Br-Ge(100) surface (2×1, 1 Br on each dimer atom), etch step H(g) → H (on the site's neighbour Ge), with the surface's Ge-Ge parted (the first reaction of H• near the Ge-Ge back bond of (*Ge)2(*GeBr)GeBr), 1.28 nm² supercell by r2SCAN+rVV10 => ZPE(adsorbed reactant state) − ZPE(separated reactants) 0.03 eV, ZPE correction to ΔE_rxn (product relative to separated reactants) 0.18 eV
alpha-cristobalite SiO2 (101) surface, single silanol coverage 4.9 /nm², reaction O-V(NEtMe)3* + H2O → O-V(NEtMe)2(OH)* + HNEtMe (co-reactant's ligand exchange; following O-H* + V(NEtMe)4 → O-V(NEtMe)3* + HNEtMe; the grafted V is bonded to one O of the surface), surface cell area 1.63 nm² by r2SCAN+rVV10 => change in the pre-reaction adsorption energy on including ZPE 0.13 eV, zero-point vibrational contribution to the energy of reaction, from isolated reactants to isolated products 0.13 eV